r2SCAN meta-GGA gives Hf₂CoNi (Amm2) a states at Fermi level with spin-orbit coupling of 0.61 per eV per atom and a cohesive energy with spin-orbit coupling of 5.71 eV/atom.

r2SCAN+rVV10 gives ScPTe (Pmm2) a states at Fermi level with spin-orbit coupling of 0.26 per eV per atom.